Simulation summary

a single Mn adatom on Ag(111) under 1.5% of biaxial tension by r2SCAN+rVV10 -> nearest-neighbour distance to Ag at the preferred adsorption site 2.66 Å, Δz from the clean surface's topmost atom, at the most stable binding site 2.01 Å, Bader charge q in the most favorable site 0.55 e, absolute value of the Hirshfeld-projected spin moment on the adatom, most stable site 5.00 μ_B, relative energy of the hcp site with respect to the fcc site 0.004 eV